Calculated properties

formula	space group	system	theory	interlayer binding energy (HSE06+MBD-FI) [meV/Å^2]
1T-VSe2	P-3m1	scheme: MBD-FI, parts: layers	HSE06+MBD-FI (on r2SCAN+rVV10's structures)	19.7